formula	case	theory	remark	initial-state Zn 1s binding-energy shift (relative to its element's mean in the defect-free film) [eV]	initial-state Zn 1s binding-energy shift (relative to the same atom without the defect) [eV]
low-density amorphous structure of InGaZnO4 at 4.75 grams per cubic centimetre	Zn atom (bonded to 4 O; to 5 O without the defect; 1.85 Å from the defect) at an O vacancy (charge 0; the missing O was bonded to 2 In, 1 Ga and 1 Zn; nearest metals Zn at 1.8 Å, Ga at 1.9 Å, In at 2.6 Å, In at 2.6 Å and Ga at 3.3 Å)	r²SCAN	not checked against measurements; a learned potential made the glass; with the core hole its sign may differ	0.35	0.63